| crystal | system | functional | remark | result |
|---|---|---|---|---|
| P adlayer on IrSi(011) with Si termination, indexed with b < a < c | supercell area of 1.57 nm² | r2SCAN+rVV10//rev-vdW-DF2 | not checked against measurements; the surface itself rearranges; lies above a mixture of thinner and denser layers in rev-vdW-DF2 | mean formation energy per adsorbate (11.4 per nm², against PH3(g) and H2(g)) -0.79 eV |
| OH adsorbed on Ni-terminated δ-Ni2Si(100) (axes b < a < c) | supercell area of 1.05 nm² | RPBE//rev-vdW-DF2 | not checked against measurements | mean formation energy per adsorbate (1.0 per nm², against H2O(g) and H2(g)) -0.26 eV; mean formation energy per adsorbate (3.8 per nm², against H2O(g) and H2(g)) -0.30 eV; mean formation energy per adsorbate (5.7 per nm², against H2O(g) and H2(g)) -0.21 eV |